CrRh2Te4 (C2/m) by r²SCAN -> modulus of rigidity (G) 35 GPa, Young's modulus 90 GPa
YHfZr2N4 (Cmmm) by r²SCAN -> average volume per atom 12.4 Å^3/atom
Zr7N8 (P-1), point defect Be_i by r²SCAN -> binding energy Eb of one inserted Be atom 0.02 eV, partial atomic volume of a single added Be atom -0.8 Å3, difference in total cell magnetic moment (with minus without one interstitial Be atom) 0.00 Bohr magnetons
La2Pt4ZnSi3 (P-4m2) by r²SCAN -> modulus of rigidity (G) 39 GPa, Young's modulus 107 GPa